Calculated properties

1. thortveitite-type Y₂Si₂O₇, under biaxial strain of +0.75% in the (100) plane: HSE06 calculated energy gap 6.59 eV
2. Ta2CoIr3 [R-3m]: MS-PBEl calculated energy gap 0.00 eV
3. BaCaMo2O8 [I-4]: evGW@r2SCAN calculated energy gap 6.65 eV
4. Ta7Mo [P4/mmm]: PBEsol calculated energy gap 0.00 eV